Simulation summary

| Crystal | Symmetry | Case | Method | Remark | Substitutional energy [eV] |
|---|---|---|---|---|---|
| orthorhombic MnNiF4 | Cmmm | Bi dopant on a Ni site, 1 of 4 replaced | DFT-LDA | doubtful: it includes the strain energy of another functional's geometry | 0.19 |
| hexagonal Ta3WN4 | P-6m2 | vanadium dopant on a Ta site (site 2 of 2), 1 of 12 replaced | PET-MAD-S 1.6 (machine-learned potential) | - | -0.21 |
| InAlS3 | R3c | Br substituting for S, 1 in 18 | PBE+D3(BJ) | doubtful: it includes the strain energy of another functional's geometry | 1.01 |
| tetragonal SnSi2Ge3 | I-4m2 | Sb dopant on a Sn site, 1 of 5 replaced | PET-OMat-S (machine-learned potential) | - | 0.30 |
| GaAl | R-3m | Si substituting for Al, 1 in 16 | GGA-PBE | doubtful | 0.61 |
| 1T-HfSe2 | P-3m1 | Zr substituting for Hf, 1 in 9 | GGA-PBE | doubtful: it includes the strain energy of another functional's geometry | 0.06 |
| B2 NiGa | Pm-3m | Cd dopant on a Ga site, 1 of 16 replaced | PET-OMAD-S (machine-learned potential) | - | 0.81 |
| L21 NbNi2Al | - | Zr dopant on a Nb site, 1 of 8 replaced | GGA-PBEsol | - | -0.72 |
| Si4Ge3Sn | P3m1 | As substituting for Ge (site 1 of 3), 1 in 12 | SCAN | doubtful: it includes the strain energy of another functional's geometry | 0.53 |
| monoclinic InAl5N6 | Cm | Pb dopant on an Al site (site 4 of 5), 1 of 10 replaced | GGA-PBE | doubtful: it includes the strain energy of another functional's geometry | 5.53 |
| Mg5Zn2O7 | C2/m | In substituting for Zn, 1 in 6 | r²SCAN | - | 2.69 |
| rhombohedral SnGe3 | R3m | In dopant on a Ge site (next to 1 Ge and 3 Sn), 1 of 21 replaced | r²SCAN | - | 0.73 |
| tetragonal carborundum | I-4m2 | P dopant on a C site, +1% biaxial strain in the (001) plane, 1/16 doping | GGA-PBE | - | 1.94 |
| triclinic silicon dioxide | P1 | F dopant on an O site (site 1 of 8), 1 of 16 replaced | SevenNet-0 (machine-learned potential) | - | 2.17 |
| tetragonal In2GaP3 | I-4m2 | Mg dopant on a Ga site, -1% biaxial strain in the (001) plane (indexed on the ordered cell), 1 in 5 | r²SCAN | doubtful: it includes the strain energy of another functional's geometry | 0.47 |
| rhombohedral AuInTe2 | R3m | Br dopant on a Te site (next to 3 Au and 1 In), 1 of 14 replaced | GGA-PBEsol | - | 0.18 |
| tetragonal Cs2FI | P4/mbm | Te dopant on an I site, 1 of 8 replaced | DFT-LDA | doubtful: it includes the strain energy of another functional's geometry | 2.95 |
| Cs2PbO3 | Cmc21 | Sb substituting for Pb, 1 in 6 | GGA-PBEsol | doubtful | -1.87 |
| rhombohedral cadmium(II) sulfide | R3m | Au dopant on a Cd site, -0.75% biaxial strain in the (111) plane, 1/16 doping | PBE+D3(BJ) | doubtful: it includes the strain energy of another functional's geometry | 2.41 |
| trigonal HfSeS | P3m1 | Al dopant on a Hf site (site 1 of 2), 1 of 8 replaced | vdW-DF-cx | doubtful: it includes the strain energy of another functional's geometry | 2.69 |
| cinnabar (HgS) | P3221 | As substituting for S, 1 in 12 | GGA-PBEsol | - | 1.24 |
| antiperovskite Y3TlC | Pm-3m | Ge dopant on a Tl site, 1 of 8 replaced | GGA-PBEsol | - | -0.46 |
| orthorhombic TaTi3Si4 | Pmmm | W dopant on a Ta site, 1 of 4 replaced | r²SCAN | - | 0.73 |
| tetragonal Si3C | P-4m2 | P dopant on a Si site (next to 2 C), 1 of 24 replaced | WC | doubtful: it includes the strain energy of another functional's geometry | 0.53 |
| tetragonal Cu2HgSiSe4 | I-4 | Bi dopant on a Si site, 1 of 4 replaced | vdW-DF | doubtful: it includes the strain energy of another functional's geometry | 0.92 |
| LiSbSe2 | - | Cl dopant on a Se site (6-fold site) in a sheet, 1 of 16 replaced | PBE+D3(BJ) | doubtful: it includes the strain energy of another functional's geometry | -0.77 |
| trigonal InGaSeTe | P3m1 | N dopant on a Se site (next to 3 In), 1 of 8 replaced | PBE+D3(BJ) | - | 2.59 |
| cubic nickel | Fm-3m | substitutional Ir dopant, 1 of 27 replaced | r²SCAN | doubtful: it includes the strain energy of another functional's geometry | 0.08 |
| orthorhombic CdZnSiO4 | I2_12_12_1 | N dopant on an O site (site 2 of 2), 1 of 16 replaced | PBEsol+D3(BJ) | doubtful: it includes the strain energy of another functional's geometry | 4.27 |
| cubic gallium(III) antimonide | - | Zn dopant on a Ga site, 1 of 16 replaced | GGA-PBEsol | - | 0.19 |
| cubic Li2AgSn | Fm-3m | Pb dopant on a Sn site, 1 of 8 replaced | MACE-MPA-0 (machine-learned potential) | - | 0.27 |
| orthorhombic nickel trialuminide | Cmmm | Si dopant on an Al site (next to 10 Al and 2 Ni), 1 of 24 replaced | GGA-PBEsol | - | 0.02 |